Computed values

We ran HSE06 on r2SCAN geometries on an O atom (bonded to 2 In, 1 Ga and 1 Zn; 2.55 Å from the defect) at interstitial H (charge -1; as H on metal; nearest metals Zn at 1.7 Å, In at 1.8 Å, Zn at 2.8 Å, In at 2.8 Å and Ga at 2.9 Å) in amorphous-phase InGaZnO$_{4}$ (remark: such values missed their lab check; a learned potential made the glass; usually not the lowest form at this charge) and found that its oxygen-17 quadrupolar coupling C_Q is -2.50 MHz.